Simulation summary

Crystal; Case; Method; Remark; Result
hexagonal wurtzite ZnO with 2.08% anion-site S doping; stress-free, Zn48O47S cell; DFT (LDA); not checked against measurements; "static dielectric tensor component ε11 = ε22 at constant strain (3 ∥ c) 9.45; κ33 (static, fixed strain) 10.21"
hafnium-doped wurtzite AlN (6.25% of the cation sites) with 2.08% compensating cation vacancies; (0001) film at +1% biaxial strain, one quasi-random Al44Hf3N48 cell; DFT-PBEsol; not checked against measurements; "static dielectric tensor component ε11 = ε22 at constant strain (3 ∥ c) 8.93; κ33 (static, fixed strain) 11.07"
wurtzite Al0.75Sc0.25N with Mg on 4.17% of the cation sites and Si on 4.17% of the cation sites; stress-free, one quasi-random Al32Sc12Si2Mg2N48 cell; DFT (r2SCAN); -; "static dielectric tensor component ε11 = ε22 at constant strain (3 ∥ c) 9.16; κ33 (static, fixed strain) 12.18"
wurtzite AlN doped with In (25% of all cation sites), with the dopants restricted to alternating c-planes; stress-free, Al36In12N48 cell; DFT-PBEsol; -; "static dielectric tensor component ε11 = ε22 at constant strain (3 ∥ c) 9.40; κ33 (static, fixed strain) 10.43"
wz-AlN with a cation-site Yb concentration of 25%; stress-free, one quasi-random Al36Yb12N48 cell; r2SCAN+rVV10; -; "static dielectric tensor component ε11 = ε22 at constant strain (3 ∥ c) 9.10; κ33 (static, fixed strain) 11.68"
wurtzite Al0.75Sc0.25N co-doped with Ca (8.33% of cation sites) and Ti (8.33% of cation sites); stress-free, one quasi-random Al28Sc12Ti4Ca4N48 cell; DFT (LDA); -; "static dielectric tensor component ε11 = ε22 at constant strain (3 ∥ c) 10.63; κ33 (static, fixed strain) 15.14"
wz-GaN with a cation-site Sc concentration of 37.5%; stress-free, one quasi-random Ga30Sc18N48 cell; hybrid DFT (HSE06); not checked against measurements; "static dielectric tensor component ε11 = ε22 at constant strain (3 ∥ c) 10.38; κ33 (static, fixed strain) 12.99"
wurtzite AlN co-doped with Ca (4.17% of cation sites) and V (2.08% of cation sites); stress-free, one quasi-random Al45Ca2VN48 cell; DFT (r2SCAN); -; "static dielectric tensor component ε11 = ε22 at constant strain (3 ∥ c) 8.39; κ33 (static, fixed strain) 10.02"
wz-AlN with a cation-site Y concentration of 8.33%; (0001) film at +3% biaxial strain, one quasi-random Al44Y4N48 cell; DFT (r2SCAN); not checked against measurements; "static dielectric tensor component ε11 = ε22 at constant strain (3 ∥ c) 9.11; κ33 (static, fixed strain) 11.05"
wurtzite AlN:O with 6.25% anion-site substitution and 2.08% of cation sites vacant for charge compensation; stress-free, Al47N45O3 cell; DFT (LDA); -; "static dielectric tensor component ε11 = ε22 at constant strain (3 ∥ c) 7.85; κ33 (static, fixed strain) 9.63"
wz-Al0.75Sc0.25N with a cation-site La concentration of 16.7%; (0001) film at -3% biaxial strain, one quasi-random Al28Sc12La8N48 cell; DFT (LDA); not checked against measurements; "static dielectric tensor component ε11 = ε22 at constant strain (3 ∥ c) 13.98; κ33 (static, fixed strain) 15.82"
wurtzite GaN co-doped with Li (4.17% of cation sites) and P (4.17% of cation sites); stress-free, one quasi-random Ga44Li2P2N48 cell; DFT-PBEsol; not checked against measurements; "static dielectric tensor component ε11 = ε22 at constant strain (3 ∥ c) 10.57; κ33 (static, fixed strain) 11.60"
wurtzite AlN with B on 25% of the cation sites, with the dopants confined to every second basal plane; stress-free, Al36B12N48 cell; DFT-PBEsol; -; "static dielectric tensor component ε11 = ε22 at constant strain (3 ∥ c) 9.67; κ33 (static, fixed strain) 10.22"
wz-AlN with a cation-site Gd concentration of 33.3%; (0001) film at 0% biaxial strain, one quasi-random Al32Gd16N48 cell; DFT (r2SCAN); not checked against measurements; "static dielectric tensor component ε11 = ε22 at constant strain (3 ∥ c) 10.87; κ33 (static, fixed strain) 13.88"
silicon-doped wurtzite GaN (18.8% of the cation sites) with 6.25% compensating cation vacancies; stress-free, one quasi-random Ga36Si9N48 cell; DFT-PBEsol; not checked against measurements; "static dielectric tensor component ε11 = ε22 at constant strain (3 ∥ c) 9.97; κ33 (static, fixed strain) 11.12"
wz-Al0.75Sc0.25N with a cation-site Ga concentration of 33.3%; stress-free, one quasi-random Al20Ga16Sc12N48 cell; r2SCAN+rVV10; -; "static dielectric tensor component ε11 = ε22 at constant strain (3 ∥ c) 9.64; κ33 (static, fixed strain) 12.04"
wurtzite GaN co-doped with Zn (25% of cation sites) and Hf (25% of cation sites); stress-free, one quasi-random Ga24Zn12Hf12N48 cell; DFT (r2SCAN); not checked against measurements; "static dielectric tensor component ε11 = ε22 at constant strain (3 ∥ c) 11.26; κ33 (static, fixed strain) 15.47"
wurtzite Ga0.75Sc0.25N with Gd on 8.33% of the cation sites; stress-free, one quasi-random Ga32Sc12Gd4N48 cell; r2SCAN+rVV10; not checked against measurements; "static dielectric tensor component ε11 = ε22 at constant strain (3 ∥ c) 11.03; κ33 (static, fixed strain) 14.01"
wurtzite GaN with Ca on 8.33% of the cation sites and Si on 8.33% of the cation sites; stress-free, one quasi-random Ga40Ca4Si4N48 cell; DFT-PBEsol; not checked against measurements; "static dielectric tensor component ε11 = ε22 at constant strain (3 ∥ c) 10.68; κ33 (static, fixed strain) 11.70"
wurtzite-structure AlN alloyed with Sc at 16.7% cation-site occupancy, Sc atoms filling entire columns along c; stress-free, Al40Sc8N48 cell; DFT-PBEsol; -; "static dielectric tensor component ε11 = ε22 at constant strain (3 ∥ c) 9.21; κ33 (static, fixed strain) 11.70"
titanium-doped wurtzite GaN (18.8% of the cation sites) with 6.25% compensating cation vacancies; stress-free, one quasi-random Ga36Ti9N48 cell; r2SCAN+rVV10; not checked against measurements; "static dielectric tensor component ε11 = ε22 at constant strain (3 ∥ c) 10.56; κ33 (static, fixed strain) 12.66"
wz-BeO with a cation-site Zn concentration of 4.17%; stress-free, one quasi-random Be46Zn2O48 cell; DFT-PBEsol; not checked against measurements; "static dielectric tensor component ε11 = ε22 at constant strain (3 ∥ c) 7.06; κ33 (static, fixed strain) 7.87; ε∞ (E ⊥ c) 3.18; extraordinary component of the high-frequency dielectric tensor, E ∥ c 3.25"
wz-Al0.67Sc0.33N with a cation-site B concentration of 16.7%; stress-free, one quasi-random Al24Sc16B8N48 cell; hybrid DFT (HSE06); -; "static dielectric tensor component ε11 = ε22 at constant strain (3 ∥ c) 10.78; κ33 (static, fixed strain) 16.23"
wurtzite GaN with Y on 16.7% of the cation sites; (0001) film at +2% biaxial strain, one quasi-random Ga40Y8N48 cell; r2SCAN+rVV10; not checked against measurements; "static dielectric tensor component ε11 = ε22 at constant strain (3 ∥ c) 11.22; κ33 (static, fixed strain) 13.33"
wurtzite AlN co-doped with Be (12.5% of cation sites) and Si (12.5% of cation sites); stress-free, one quasi-random Al36Be6Si6N48 cell; hybrid DFT (HSE06); -; "static dielectric tensor component ε11 = ε22 at constant strain (3 ∥ c) 8.38; κ33 (static, fixed strain) 9.95"
wz-Al0.75Sc0.25N with a cation-site Gd concentration of 8.33%; stress-free, one quasi-random Al32Sc12Gd4N48 cell; hybrid DFT (HSE06); -; "static dielectric tensor component ε11 = ε22 at constant strain (3 ∥ c) 9.62; κ33 (static, fixed strain) 13.22"
wurtzite AlN with La on 8.33% of the cation sites; (0001) film at -3% biaxial strain, one quasi-random Al44La4N48 cell; DFT-PBEsol; not checked against measurements; "static dielectric tensor component ε11 = ε22 at constant strain (3 ∥ c) 9.74; κ33 (static, fixed strain) 11.71"
wurtzite AlN co-doped with Zn (16.7% of cation sites) and Si (16.7% of cation sites); stress-free, one quasi-random Al32Zn8Si8N48 cell; hybrid DFT (HSE06); -; "static dielectric tensor component ε11 = ε22 at constant strain (3 ∥ c) 8.45; κ33 (static, fixed strain) 9.64"
wz-Al0.67Sc0.33N with a cation-site Gd concentration of 12.5%; stress-free, one quasi-random Al26Sc16Gd6N48 cell; DFT (r2SCAN); -; "static dielectric tensor component ε11 = ε22 at constant strain (3 ∥ c) 10.63; κ33 (static, fixed strain) 14.90"
wurtzite AlN co-doped with Ca (16.7% of cation sites) and Ti (16.7% of cation sites); (0001) film at +1% biaxial strain, one quasi-random Al32Ca8Ti8N48 cell; DFT-PBEsol; not checked against measurements; "static dielectric tensor component ε11 = ε22 at constant strain (3 ∥ c) 11.02; κ33 (static, fixed strain) 13.82"
wurtzite AlN with Li on 4.17% of the cation sites and Hf on 8.33% of the cation sites; stress-free, one quasi-random Al42Hf4Li2N48 cell; DFT-PBEsol; -; "static dielectric tensor component ε11 = ε22 at constant strain (3 ∥ c) 8.87; κ33 (static, fixed strain) 11.19"
wurtzite Zn0.67Mg0.33O with uncompensated vacancies on 6.25% of the O sites; stress-free, one quasi-random Zn32Mg16O45 cell; DFT-PBEsol; not checked against measurements; "static dielectric tensor component ε11 = ε22 at constant strain (3 ∥ c) 8.86; κ33 (static, fixed strain) 9.94"